First-principles data

| formula | system | theory | remark | result |
|---|---|---|---|---|
| an isolated pair of neutral B and Bi atoms | lowest electronic state found, relative to the separate atoms | scalar-relativistic Hartree-Fock | not checked against measurements | interaction energy ΔE_int at 0.5 Å 713.9 eV; interaction energy ΔE_int at 0.6 Å 410.8 eV; interaction energy ΔE_int at 0.7 Å 243.8 eV |
| free pair of neutral vanadium and indium atoms | lowest state found, E(AB) − E(A) − E(B) | scalar-relativistic MP2 | not checked against measurements; less sure, as one determinant describes the pair poorly | interaction energy ΔE_int at 1.6 Å 13.24 eV |
| free pair of neutral magnesium and xenon atoms | lowest state found, E(AB) − E(A) − E(B) | scalar-relativistic Hartree-Fock | not checked against measurements | interaction energy ΔE_int at 0.5 Å 1244.3 eV; interaction energy ΔE_int at 0.6 Å 743.5 eV; interaction energy ΔE_int at 0.7 Å 464.0 eV; interaction energy ΔE_int at 0.8 Å 289.7 eV; interaction energy ΔE_int at 0.9 Å 185.7 eV; interaction energy ΔE_int at 1 Å 124.1 eV |
| free pair of neutral chlorine and strontium atoms | lowest state found, E(AB) − E(A) − E(B) | scalar-relativistic r2SCAN | not checked against measurements | interaction energy ΔE_int at 1.8 Å 2.712 eV; interaction energy ΔE_int at 2 Å -1.647 eV; interaction energy ΔE_int at 2.2 Å -3.699 eV |
| free pair of neutral barium and lutetium atoms | lowest state found, E(AB) − E(A) − E(B) | scalar-relativistic Hartree-Fock | not checked against measurements | interaction energy ΔE_int at 1.5 Å 47.72 eV; interaction energy ΔE_int at 1.6 Å 34.43 eV; interaction energy ΔE_int at 1.8 Å 18.07 eV; interaction energy ΔE_int at 2 Å 9.535 eV; interaction energy ΔE_int at 2.2 Å 5.089 eV; interaction energy ΔE_int at 2.4 Å 2.739 eV |
| free pair of neutral nitrogen and yttrium atoms | lowest state found, E(AB) − E(A) − E(B) | scalar-relativistic MP2 | not checked against measurements | interaction energy ΔE_int at 1 Å 37.76 eV; interaction energy ΔE_int at 1.1 Å 20.20 eV; interaction energy ΔE_int at 1.2 Å 9.791 eV; interaction energy ΔE_int at 1.3 Å 3.521 eV; interaction energy ΔE_int at 1.4 Å -0.313 eV; interaction energy ΔE_int at 1.5 Å -2.640 eV |
| an isolated pair of neutral Zn and Kr atoms | lowest electronic state found, relative to the separate atoms | scalar-relativistic r2SCAN | not checked against measurements | interaction energy ΔE_int at 2 Å 3.084 eV; interaction energy ΔE_int at 2.2 Å 1.729 eV; interaction energy ΔE_int at 2.4 Å 0.990 eV; interaction energy ΔE_int at 2.6 Å 0.568 eV; interaction energy ΔE_int at 2.8 Å 0.322 eV; interaction energy ΔE_int at 3 Å 0.178 eV |
| an isolated pair of neutral Mg and Ba atoms | lowest electronic state found, relative to the separate atoms | scalar-relativistic PBE0 | not checked against measurements | interaction energy ΔE_int at 1.8 Å 10.01 eV; interaction energy ΔE_int at 2 Å 5.690 eV; interaction energy ΔE_int at 2.2 Å 3.364 eV; interaction energy ΔE_int at 2.4 Å 2.049 eV; interaction energy ΔE_int at 2.6 Å 1.313 eV; interaction energy ΔE_int at 2.8 Å 0.850 eV |
| an isolated pair of neutral S and Y atoms | lowest electronic state found, relative to the separate atoms | scalar-relativistic r2SCAN | not checked against measurements | interaction energy ΔE_int at 0.5 Å 1202.7 eV; interaction energy ΔE_int at 0.6 Å 683.3 eV; interaction energy ΔE_int at 0.7 Å 424.9 eV; interaction energy ΔE_int at 0.8 Å 277.7 eV; interaction energy ΔE_int at 0.9 Å 183.4 eV; interaction energy ΔE_int at 1 Å 119.6 eV |
| free pair of neutral yttrium and technetium atoms | lowest state found, E(AB) − E(A) − E(B) | scalar-relativistic r2SCAN | not checked against measurements; r2SCAN's free Tc atom has a configuration that isn't the lowest in CCSD(T) | interaction energy ΔE_int at 1 Å 184.3 eV; interaction energy ΔE_int at 1.1 Å 111.3 eV; interaction energy ΔE_int at 1.2 Å 66.98 eV; interaction energy ΔE_int at 1.3 Å 39.56 eV; interaction energy ΔE_int at 1.4 Å 22.41 eV; interaction energy ΔE_int at 1.5 Å 11.74 eV |
| free pair of neutral hydrogen and rubidium atoms | lowest state found, E(AB) − E(A) − E(B) | scalar-relativistic MP2 | not checked against measurements | interaction energy ΔE_int at 0.25 Å 484.6 eV; interaction energy ΔE_int at 0.3 Å 328.8 eV; interaction energy ΔE_int at 0.35 Å 236.1 eV; interaction energy ΔE_int at 0.4 Å 175.9 eV; interaction energy ΔE_int at 0.45 Å 134.0 eV; interaction energy ΔE_int at 0.5 Å 103.3 eV |
| free pair of neutral krypton and lead atoms | lowest state found, E(AB) − E(A) − E(B) | scalar-relativistic CCSD(T) | not checked against measurements; lacks spin-orbit coupling, which matters here | interaction energy ΔE_int at 1.8 Å 13.78 eV; interaction energy ΔE_int at 2 Å 6.823 eV; interaction energy ΔE_int at 2.2 Å 3.321 eV; interaction energy ΔE_int at 2.4 Å 1.553 eV; interaction energy ΔE_int at 2.6 Å 0.673 eV; interaction energy ΔE_int at 2.8 Å 0.247 eV |
| free pair of neutral boron and cesium atoms | lowest state found, E(AB) − E(A) − E(B) | scalar-relativistic CCSD(T) | not checked against measurements | interaction energy ΔE_int at 0.2 Å 5264.3 eV; interaction energy ΔE_int at 0.25 Å 3278.0 eV; interaction energy ΔE_int at 0.3 Å 2165.0 eV; interaction energy ΔE_int at 0.35 Å 1511.6 eV; interaction energy ΔE_int at 0.4 Å 1101.1 eV; interaction energy ΔE_int at 0.5 Å 621.7 eV |
| free pair of neutral nickel and cadmium atoms | lowest state found, E(AB) − E(A) − E(B) | scalar-relativistic Hartree-Fock | not checked against measurements | interaction energy ΔE_int at 0.7 Å 612.2 eV; interaction energy ΔE_int at 0.8 Å 371.5 eV; interaction energy ΔE_int at 0.9 Å 236.0 eV; interaction energy ΔE_int at 1 Å 152.7 eV; interaction energy ΔE_int at 1.1 Å 99.96 eV; interaction energy ΔE_int at 1.2 Å 66.36 eV |
| free pair of neutral neon and krypton atoms | lowest state found, E(AB) − E(A) − E(B) | scalar-relativistic PBE0 | the same calculation in r2SCAN missed its lab check on noble gases' repulsion below 80 eV | interaction energy ΔE_int at 1 Å 64.49 eV; interaction energy ΔE_int at 1.1 Å 44.20 eV; interaction energy ΔE_int at 1.2 Å 31.58 eV; interaction energy ΔE_int at 1.3 Å 23.11 eV; interaction energy ΔE_int at 1.4 Å 16.97 eV; interaction energy ΔE_int at 1.5 Å 12.35 eV |
| free pair of neutral beryllium and sulfur atoms | lowest state found, E(AB) − E(A) − E(B) | scalar-relativistic Hartree-Fock | not checked against measurements | interaction energy ΔE_int at 0.07 Å 8354.1 eV; interaction energy ΔE_int at 0.1 Å 4974.7 eV; interaction energy ΔE_int at 0.125 Å 3503.9 eV; interaction energy ΔE_int at 0.15 Å 2597.1 eV; interaction energy ΔE_int at 0.2 Å 1590.2 eV; interaction energy ΔE_int at 0.25 Å 1061.3 eV |
| free pair of neutral nickel and osmium atoms | lowest state found, E(AB) − E(A) − E(B) | scalar-relativistic r2SCAN | not checked against measurements | interaction energy ΔE_int at 0.35 Å 7547.8 eV; interaction energy ΔE_int at 0.4 Å 5090.7 eV; interaction energy ΔE_int at 0.45 Å 3557.1 eV; interaction energy ΔE_int at 0.5 Å 2552.7 eV; interaction energy ΔE_int at 0.6 Å 1359.5 eV; interaction energy ΔE_int at 0.7 Å 732.7 eV |
| free pair of neutral helium and argon atoms | lowest state found, E(AB) − E(A) − E(B) | scalar-relativistic LDA | the same calculation in r2SCAN missed its lab check on noble gases' repulsion below 80 eV | interaction energy ΔE_int at 2 Å 0.452 eV; interaction energy ΔE_int at 2.2 Å 0.168 eV; interaction energy ΔE_int at 2.4 Å 0.047 eV; interaction energy ΔE_int at 2.6 Å 0.001 eV; interaction energy ΔE_int at 2.8 Å -0.013 eV |
| free pair of neutral nitrogen and arsenic atoms | lowest state found, E(AB) − E(A) − E(B) | scalar-relativistic ωB97M-V | not checked against measurements | interaction energy ΔE_int at 0.125 Å 10920.6 eV; interaction energy ΔE_int at 0.15 Å 7859.0 eV; interaction energy ΔE_int at 0.2 Å 4479.0 eV; interaction energy ΔE_int at 0.25 Å 2834.1 eV; interaction energy ΔE_int at 0.3 Å 1930.8 eV; interaction energy ΔE_int at 0.35 Å 1325.6 eV |
| free pair of neutral carbon and titanium atoms | lowest state found, E(AB) − E(A) − E(B) | scalar-relativistic MP2 | not checked against measurements | interaction energy ΔE_int at 0.8 Å 58.82 eV; interaction energy ΔE_int at 0.9 Å 31.75 eV; interaction energy ΔE_int at 1 Å 15.95 eV; interaction energy ΔE_int at 1.1 Å 6.769 eV; interaction energy ΔE_int at 1.2 Å 1.438 eV; interaction energy ΔE_int at 1.3 Å -1.712 eV |
| free pair of neutral oxygen and tungsten atoms | lowest state found, E(AB) − E(A) − E(B) | scalar-relativistic PBE0 | not checked against measurements; lacks spin-orbit coupling, which matters here | interaction energy ΔE_int at 0.8 Å 144.8 eV; interaction energy ΔE_int at 0.9 Å 80.63 eV; interaction energy ΔE_int at 1 Å 44.12 eV; interaction energy ΔE_int at 1.1 Å 22.12 eV; interaction energy ΔE_int at 1.2 Å 8.867 eV; interaction energy ΔE_int at 1.3 Å 0.975 eV |
| free pair of neutral indium and gold atoms | lowest state found, E(AB) − E(A) − E(B) | scalar-relativistic ωB97M-V | not checked against measurements | interaction energy ΔE_int at 1.5 Å 36.55 eV; interaction energy ΔE_int at 1.6 Å 22.70 eV; interaction energy ΔE_int at 1.8 Å 7.624 eV; interaction energy ΔE_int at 2 Å 1.154 eV; interaction energy ΔE_int at 2.2 Å -1.517 eV; interaction energy ΔE_int at 2.4 Å -2.496 eV |
| free pair of neutral magnesium and phosphorus atoms | lowest state found, E(AB) − E(A) − E(B) | scalar-relativistic CCSD(T) | not checked against measurements | interaction energy ΔE_int at 0.125 Å 9282.5 eV; interaction energy ΔE_int at 0.15 Å 6843.4 eV; interaction energy ΔE_int at 0.2 Å 4029.3 eV; interaction energy ΔE_int at 0.25 Å 2534.8 eV; interaction energy ΔE_int at 0.3 Å 1687.6 eV; interaction energy ΔE_int at 0.35 Å 1185.1 eV |
| an isolated pair of neutral Xe and Ba atoms | lowest electronic state found, relative to the separate atoms | scalar-relativistic PBE0 | not checked against measurements | interaction energy ΔE_int at 0.35 Å 10629.9 eV; interaction energy ΔE_int at 0.4 Å 7362.6 eV; interaction energy ΔE_int at 0.45 Å 5268.9 eV; interaction energy ΔE_int at 0.5 Å 3832.9 eV; interaction energy ΔE_int at 0.6 Å 2106.4 eV; interaction energy ΔE_int at 0.7 Å 1285.5 eV |
| free pair of neutral indium and lead atoms | lowest state found, E(AB) − E(A) − E(B) | scalar-relativistic Hartree-Fock | not checked against measurements; lacks spin-orbit coupling, which matters here | interaction energy ΔE_int at 1.2 Å 150.2 eV; interaction energy ΔE_int at 1.3 Å 97.90 eV; interaction energy ΔE_int at 1.4 Å 64.23 eV; interaction energy ΔE_int at 1.5 Å 42.53 eV; interaction energy ΔE_int at 1.6 Å 28.39 eV; interaction energy ΔE_int at 1.8 Å 12.85 eV |
| homonuclear pair of neutral strontium atoms in isolation | lowest state found, E(AB) − E(A) − E(B) | scalar-relativistic ωB97M-V | not checked against measurements | interaction energy ΔE_int at 3.5 Å 0.546 eV; interaction energy ΔE_int at 3.75 Å 0.234 eV; interaction energy ΔE_int at 4 Å 0.057 eV |
| free pair of neutral ruthenium and osmium atoms | lowest state found, E(AB) − E(A) − E(B) | scalar-relativistic LDA | not checked against measurements; lacks spin-orbit coupling, which matters here | interaction energy ΔE_int at 1.1 Å 135.2 eV; interaction energy ΔE_int at 1.2 Å 78.46 eV; interaction energy ΔE_int at 1.3 Å 43.65 eV; interaction energy ΔE_int at 1.4 Å 22.43 eV; interaction energy ΔE_int at 1.5 Å 9.645 eV; interaction energy ΔE_int at 1.6 Å 2.082 eV |
| an isolated pair of neutral N and Si atoms | lowest electronic state found, relative to the separate atoms | scalar-relativistic CCSD(T) | not checked against measurements; the basis may hold a barely bound electron too tightly | interaction energy ΔE_int at 0.15 Å 3889.1 eV |
| an isolated pair of neutral Kr and Sn atoms | lowest electronic state found, relative to the separate atoms | scalar-relativistic ωB97M-V | not checked against measurements | interaction energy ΔE_int at 2.2 Å 2.555 eV; interaction energy ΔE_int at 2.4 Å 1.161 eV; interaction energy ΔE_int at 2.6 Å 0.478 eV; interaction energy ΔE_int at 2.8 Å 0.152 eV; interaction energy ΔE_int at 3 Å 0.006 eV; interaction energy ΔE_int at 3.25 Å -0.057 eV |
| free pair of neutral magnesium and calcium atoms | lowest state found, E(AB) − E(A) − E(B) | scalar-relativistic PBE0 | not checked against measurements | interaction energy ΔE_int at 1.5 Å 13.22 eV; interaction energy ΔE_int at 1.6 Å 10.01 eV; interaction energy ΔE_int at 1.8 Å 6.229 eV; interaction energy ΔE_int at 2 Å 4.188 eV; interaction energy ΔE_int at 2.2 Å 2.795 eV; interaction energy ΔE_int at 2.4 Å 1.802 eV |
| an isolated pair of neutral F and Br atoms | lowest electronic state found, relative to the separate atoms | scalar-relativistic CCSD(T) | not checked against measurements | interaction energy ΔE_int at 1 Å 40.70 eV; interaction energy ΔE_int at 1.1 Å 21.80 eV; interaction energy ΔE_int at 1.2 Å 10.82 eV; interaction energy ΔE_int at 1.3 Å 4.456 eV; interaction energy ΔE_int at 1.4 Å 0.821 eV; interaction energy ΔE_int at 1.5 Å -1.178 eV |
| free pair of neutral carbon and barium atoms | lowest state found, E(AB) − E(A) − E(B) | scalar-relativistic r2SCAN | not checked against measurements | interaction energy ΔE_int at 1.6 Å 0.592 eV; interaction energy ΔE_int at 1.8 Å -1.638 eV; interaction energy ΔE_int at 2 Å -2.653 eV |